Within DFT (PBEsol), the (11-20) surface of NbSiC2 in R3m (4.8 Å film) is found to have a density of states within about 0.2 eV of the Fermi level of 0.264 states/eV per atom. Within DFT (PBE), body-centered cubic vanadium (110) (8.4 Å thick layer) is found to have a density of states within about 0.2 eV of the Fermi level of 1.585 states/eV per atom. IrPtGe2 in No. 31 was studied in r2SCAN meta-GGA, where its density of states within about 0.2 eV of the Fermi level equals 0.138 states/eV per atom. A (111) slab of barium (Ba) in No. 225 (3.6 Å thick layer) was studied in WC, where its density of states within about 0.2 eV of the Fermi level equals 4.198 states/eV per atom. Within RPBE, a (010) film of WMoSi4 (thickness ≈ 8 Å, indexed as {001} in the underlying tetragonal cell, As substituted for the outermost Si) (remark: doubtful) is found to have a density of states within about 0.2 eV of the Fermi level of 0.754 states/eV per atom. A (001) film of YNi (about 11 Å thick, with silicon in place of the outermost nickel) was studied in r2SCAN meta-GGA, where its density of states within about 0.2 eV of the Fermi level equals 0.746 states/eV per atom. Within r2SCAN meta-GGA, ThPd2H2 (11-20) in No. 191 (9.2 Å thick layer) is found to have a density of states within about 0.2 eV of the Fermi level of 0.443 states/eV per atom. Within r2SCAN meta-GGA, the (10-10) surface of Ni2In3 in P-3m1 (7.5 Å film) is found to have a density of states within about 0.2 eV of the Fermi level of 0.443 states/eV per atom. Within DFT (PBEsol), CoNiGeSi (010) in No. 26 (5.8 Å thick layer) is found to have a density of states within about 0.2 eV of the Fermi level of 0.453 states/eV per atom. NbVN2 (11-20) in No. 187 (7.2 Å thick layer) was studied in DFT (PBEsol), where its density of states within about 0.2 eV of the Fermi level equals 0.683 states/eV per atom. Within DFT (PBE), W5Mo2 (100) in No. 69 (4.8 Å thick layer) is found to have a density of states within about 0.2 eV of the Fermi level of 0.980 states/eV per atom. The (110) surface of EuO in Fm-3m (7.0 Å film) was studied in r2SCAN meta-GGA (remark: doubtful), where its density of states within about 0.2 eV of the Fermi level equals 0.731 states/eV per atom and its spin polarisation near the Fermi level equals 99.99 %. Ti2WSi6 in No. 12 was studied in DFT (PBEsol), where its density of states within about 0.2 eV of the Fermi level equals 0.393 states/eV per atom. A (10-10) film of titanium (Ti) (≈11-Å-thick layer) was studied in WC, where its density of states within about 0.2 eV of the Fermi level equals 1.335 states/eV per atom. Within DFT (PBEsol), In3Al2AsSb4 in No. 160 (remark: doubtful) is found to have a density of states within about 0.2 eV of the Fermi level of 0.030 states/eV per atom. The (110) surface of Ni3Sn4 in C2/m (7.6 Å film) was studied in DFT (PBEsol), where its density of states within about 0.2 eV of the Fermi level equals 0.651 states/eV per atom. Within r2SCAN meta-GGA, CrTiZrN3 (010) in No. 44 (4.4 Å thick layer) is found to have a density of states within about 0.2 eV of the Fermi level of 0.312 states/eV per atom, a spin polarisation near the Fermi level of -40.69 % and a largest spin moment on one atom of 3.130 μB. Within r2SCAN meta-GGA, fcc indium is found to have a density of states within about 0.2 eV of the Fermi level of 0.437 states/eV per atom and a mean Fermi velocity of 14.89 10⁵ m/s. Within r2SCAN meta-GGA, a sheet of 4Ha-niobium diselenide (3 ML) is found to have a density of states within about 0.2 eV of the Fermi level of 0.840 states/eV per atom. Within DFT (PBEsol), K2Au3 (100) in No. 71 (9.7 Å thick layer) (remark: doubtful) is found to have a density of states within about 0.2 eV of the Fermi level of 0.172 states/eV per atom. Within AM05, a (10-10) film of Fe2Ni (~10 Å thick ({211} of the parent cubic lattice)) is found to have a density of states within about 0.2 eV of the Fermi level of 1.112 states/eV per atom, a spin polarisation near the Fermi level of -61.82 % and a largest spin moment on one atom of 2.868 μB. Within DFT (PBEsol), Ge6SiC (11-20) in No. 156 (7.6 Å thick layer) is found to have a density of states within about 0.2 eV of the Fermi level of 0.170 states/eV per atom. Within DFT (PBE), CuAl3 in No. 166 (remark: doubtful) is found to have a density of states within about 0.2 eV of the Fermi level of 0.416 states/eV per atom and a mean Fermi velocity of 8.804 10⁵ m/s. AgCu2 (11-20) in No. 164 (6.7 Å thick layer) was studied in r2SCAN meta-GGA, where its density of states within about 0.2 eV of the Fermi level equals 0.292 states/eV per atom.